At the r2SCAN+rVV10 level, the reaction AlCl3(g) → AlCl2* + Cl* (dissociative adsorption) at the two atoms of one dimer (bare Si and bare Si) on 3C-SiC(001) (2×1), H-covered apart from the site (1.52 nm² supercell) (remark: the saddle covers only a later part of the step) shows a transition-state interatomic distance of the Al–Si bond made in the reaction of 2.45 angstrom, a transition-state interatomic distance of the Cl–Si bond made in the reaction of 2.10 angstrom, a transition-state interatomic distance of the Al–Cl bond broken in the reaction of 3.24 angstrom and a lower bound on the TS imaginary frequency of 29 cm-1.
At the PBEsol level, a C–Cl defect pair (C_S–Cl_S) in 2H-molybdenum disulfide (2H, expt. lattice, q = +1, defect point group C_3v) shows an average distance between the defect C atom and 3 neighboring Mo atoms of 2.011 angstrom.
At the RPBE-D3//r2SCAN+rVV10 level, Hf(OiPr)4 adsorbed on Si0.5Ge0.5(100)-(2×1), with one H on each dimer atom (coverage 0.41 per nm², reacted: its Hf on 1 Ge, 1 of its O on 1 Si, inserted into a surface bond, and in the surface 1 Ge-Si bond opened) (remark: not checked against measurements; one random arrangement of the alloy; counts from the monomer, though the vapour can be largely dimers; other products may be lower) shows an energy of reactive adsorption from the gas phase, negative for exothermic adsorption of -0.62 eV.
According to HSE06, substitutional Er on the Mg site (Er_Mg) in MgZn3Se4 [P-43m, cubic] (atomically ordered alloy) has a shortest Er–Se bond length, q = +1 of 2.68 angstrom and an off-centre displacement of the Er atom at charge +1 of 0.01 angstrom.
According to r²SCAN, a Ga atom (bonded to 4 O; 3.73 Å from the defect) at an O vacancy with one H 4.1 Å away (charge +1; as H on metal; the missing O was bonded to 3 Ga; the metals nearest to the vacant site are Ga at 2.2 Å, Ga at 2.6 Å, Ga at 2.9 Å, Ga at 3.1 Å and Ga at 3.1 Å) in amorphous indium-gallium oxide (1:5 In:Ga) (remark: not checked against measurements; a learned potential made the glass; without the cell's charged background, about 0.2 eV higher per unit of positive charge; with the core hole its sign may differ) has a Ga 1s BE shift (initial state only) vs. mean Ga BE of the defect-free film of -0.06 eV and an initial-state chemical shift of the Ga 1s XPS binding energy from the same atom's defect-free value of 0.06 eV.
At the HSE06 on r2SCAN geometries level, an O atom (bonded to 4 In at 2.09 to 2.26 Å) in amorphous In2O3 (a-In2O3) (melt-quench model no. 7, without defects) (remark: such values missed their lab check; a learned potential made the glass) shows a ¹⁷O quadrupolar coupling constant C_Q of 2.53 MHz.
According to HSE06 on r2SCAN geometries, an O atom (of a hydroxyl; neighbours In at 2.16 Å (which has 5 O), In at 2.21 Å (6 O); H at 0.971 Å; 0.97 Å from the defect) at interstitial H (charge -1; as a hydroxyl; nearest metals In at 2.8 Å, In at 2.9 Å, Ga at 2.9 Å, In at 3.0 Å and In at 3.1 Å) in amorphous indium-gallium oxide (2:1 In:Ga) (remark: such values missed their lab check; a learned potential made the glass; metals trap two of the electrons, and in HSE06 such forms are almost never as stable as charge +1; includes a lasting rearrangement of the glass; the sign means little, as η is near 1) has a ¹⁷O quadrupolar coupling constant C_Q of -6.17 MHz and an electric field gradient asymmetry parameter of 0.92.
At the r2SCAN on r2SCAN+rVV10 geometries level, intact adsorbed PhSH on bare Co(0001) (coverage 1.19 per nm²) (remark: at best metastable, as a reacted form is lower) shows a work function Φ of the adsorbate/substrate system of 3.44 eV.
At the r²SCAN level, an In atom (bonded to 5 O; 3.16 Å from the defect) at interstitial H (charge +1; as a hydroxyl; nearest metals Zn at 2.3 Å, In at 2.6 Å, In at 2.7 Å, In at 2.8 Å and In at 3.0 Å) in amorphous indium-zinc oxide (2:1 In:Zn) (remark: not checked against measurements; a learned potential made the glass; without the cell's charged background, about 0.2 eV higher per unit of positive charge; with the core hole its sign may differ) shows an In 1s BE shift (initial state only) vs. mean In BE of the defect-free film of 0.08 eV and an initial-state chemical shift of the In 1s XPS binding energy from the same atom's defect-free value of 0.07 eV.
According to B2GP-PLYP-D3(BJ)//ωB97X-D3(BJ), the gas-phase dissociative electron attachment e⁻ + WO2(NEt2)2 → WO(NEt2)2⁻ + O (remark: not checked against measurements) has a thermodynamic threshold energy at 0 K of 7.16 eV.
At the transition-state theory on rev-vdW-DF2//r2SCAN+rVV10 level, the reaction MeOH → OMe* + H* (dissociative adsorption) on bare GaAs film surface, (110) orientation (1.35 nm² supercell) (remark: r2SCAN+rVV10 missed its lab check on barriers) shows a log rate (base 10, s⁻¹ per free site) with the gas at 1 Torr as the initial state, at 100 °C of -4.6, a log rate (base 10, s⁻¹ per free site) with the gas at 1 Torr as the initial state, at 200 °C of -3.3, a log rate (base 10, s⁻¹ per free site) with the gas at 1 Torr as the initial state, at 300 °C of -2.4, a log rate (base 10, s⁻¹ per free site) with the gas at 1 Torr as the initial state, at 400 °C of -1.8, a log10 of the rate constant in s⁻¹ from the adsorbed state at 100 °C of -3.7 and a log10 of the rate constant in s⁻¹ from the adsorbed state at 200 °C of -0.2.
According to r²SCAN, the recoil ejection of HfS from the surface of rearranged form of bare monoclinic HfO2(001), then modified (O replaced by S: 2.8 per nm²) (kick along the outward normal to the group HfS as a whole with ligands that it shared with its neighbours, which has 4 Hf-O, 1 Hf-S and 1 S-Hf bonds to the surface and whose Hf lies 1.16 Å below the highest atom, 1.06 nm² cell at 0 K) has an average Bader charge on the bonded Hf neighbours prior to recoil of 2.48 e, an average Bader charge on the bonded O neighbours prior to recoil of -1.28 e and an average Bader charge on the bonded S neighbours prior to recoil of -1.21 e.
At the rev-vdW-DF2 level, the reaction H2* → 2 H* on Ni/Si-terminated NiSi(111) precovered with 1.9 (EtCp) per nm² (supercell area of 1.54 nm²) (remark: not checked against measurements) shows a ΔE_rxn (species adsorbed separately) of -1.11 eV.
According to optB88-vdW//rev-vdW-DF2, Al(N(CH3)2)3 adsorbed on Al-terminated θ-CuAl2(001) precovered with 15.9 Al per nm² (1.83 nm² cell) (remark: the same calculation in rev-vdW-DF2 missed its lab check on clean surfaces; an adsorbed state may be short-lived) has a chemisorption or physisorption energy (negative if bound) of -2.80 eV and a shift in adsorption energy vs. the clean surface (positive if weaker) of 0.00 eV.
According to r2SCAN+rVV10, the reaction O-W(NtBu)2(NMe2)* + NH2 → O-W(NtBu)2(NMeCH2)* + NH3 (hydrogen abstraction by a radical; following O-H* + W(NtBu)2(NMe2)2 → O-W(NtBu)2(NMe2)* + HNMe2; the grafted W is bonded to one O of the surface) on α-cristobalite SiO2(101) with 4.9 single silanols per nm² (1.63 nm² cell) (remark: charges from the smooth valence density) has an effective Bader charge at the TS geometry of the C atom taking part in the reaction of 0.31 e, an effective Bader charge at the TS geometry of the H atom taking part in the reaction of 0.20 e and an effective Bader charge at the TS geometry of the N atom taking part in the reaction of -0.97 e.
According to r2SCAN+rVV10, the reaction ZrBr3* + F* + SiBr4(g) → ZrBr4* + SiFBr3(g) at a top Zr atom (originally bonded to 6 F) on non-crystalline ZrF4 (1.39 nm² supercell) (remark: not checked against measurements; a state may be metastable; one site of one small amorphous model) has a ligand uptake energy (negative = exothermic) of 0.18 eV.
According to G0W0@ωB97X-D3(BJ)//ωB97X-D3(BJ), gaseous HfF4(PMe3) (name: tetrafluoro(trimethylphosphine)hafnium) (remark: not checked against measurements) has an IE of occupied level 1, numbered from the top with degenerate levels merged of 10.2 eV, an IE of occupied level 2, numbered from the top with degenerate levels merged of 12.8 eV, an IE of occupied level 3, numbered from the top with degenerate levels merged of 13.8 eV, an IE of occupied level 4, numbered from the top with degenerate levels merged of 14.3 eV, an IE of occupied level 5, numbered from the top with degenerate levels merged of 14.6 eV and an IE of occupied level 6, numbered from the top with degenerate levels merged of 14.9 eV.
At the r2SCAN-D4/SMD//B3LYP-D4 level, aqueous HCl etching of the Hf–O bond of Hf(OH)3-OAl(OH)2(H2O) (cluster model of doped/mixed HfO2) (3 additional explicit water molecules, 1 M preassociated etchant, direct pathway without adduct formation) (remark: this method missed its lab check; the metal has fewer neighbors than in many solids, so may react far more easily than its film; the metal may hold too few waters; ωB97M-V's barriers on metals are below measured ones; forms with a further bridge, which can be much lower, were left out) shows an overall free-energy barrier ΔG‡ (25 °C, largest climb from the reactants or any earlier minimum, even an off-pathway one) of 53.1 kJ/mol and a log10 of the per-bond transition state theory rate in s⁻¹ at 25 °C with 1 M preformed etchant complex of 3.5.
At the LAK on r2SCAN geometries level, an In atom (bonded to 4 O; to 6 O without the defect; 2.72 Å from the defect) at an O vacancy (charge +2; the missing O was bonded to 4 In; nearest metals In at 2.3 Å, In at 2.5 Å, In at 2.7 Å, In at 2.8 Å and Zn at 3.1 Å) in amorphous In-Zn oxide (In:Zn = 1:1) (remark: such values missed their lab check, which had only other elements; a learned potential made the glass; includes a lasting rearrangement of the glass) shows a ¹¹⁵In quadrupolar coupling constant C_Q of 281 MHz.
According to r2SCAN+rVV10, the reaction Si-O + NH3 → Si-NH2 + H-O of one molecule with one Si-O bond in amorphous HfSiO4 (at one 1.59 Å bond picked as typical, with the attacked Si bonded to 4 O, and the leaving O to 1 Si and 1 Hf at an angle of 157° to the bond) (remark: a learned potential made the glass; other bonds change too; the attacked bond doesn't fully break) has a ZPVE contribution to the reaction energy ΔEr (w.r.t. the gas-phase reactant and guest-free glass) of 0.08 eV.
At the PBEsol ΔSCF on r2SCAN geometries level, In on Ge's site next to interstitial F in diamond-cubic Ge [Fd-3m] (at the measured lattice, charge 0, atom: F with 1 Ge at 1.85 Å and 1 In at 2.14 Å, part of the defect) (remark: such values missed their lab check, which had only other elements; one k-point can split like atoms by about 0.3 eV) shows a F 1s core-level binding energy shift relative to interstitial F in charge state -1 of 2.69 eV.
At the HSE06-D3(BJ)//r2SCAN+rVV10 level, the ligand transfer O* + MoF6 → O-MoF5* + F*, which hands F to a top Ti atom (originally bonded to 5 O) on bare rutile TiO2(110) (1.15 nm² cell) (remark: not checked against measurements; its electronic state is in doubt; sensitive to the slab's thickness) shows an energy of adsorption before the reaction step (negative if bound) of -0.82 eV.
At the PBEsol on HSE06 geometries level, an O–Ti defect pair (O_N–Ti_Al) in wurtzite aluminum nitride [P6_3mc, hexagonal] (charge +1, spin 1/2, about Cs symmetry, nucleus: Ti with 3 N at 1.94 to 2.07 Å and 1 O at 2.10 Å, part of the defect and with the most spin) (remark: not checked against measurements) shows a ⁴⁷Ti quadrupolar coupling constant of -24.9 MHz.
According to HSE06 on r2SCAN geometries, a Ga atom (bonded to 4 O; to 5 O without the defect; 2.39 Å from the defect) at an O vacancy (charge 0; the missing O was bonded to 3 Ga; nearest metals Ga at 1.5 Å, Ga at 1.6 Å, Ga at 2.4 Å, In at 3.4 Å and Ga at 3.4 Å) in amorphous indium-gallium oxide (1:1 In:Ga) (remark: such values missed their lab check; a learned potential made the glass) has a C_Q(⁷¹Ga) of 18.9 MHz.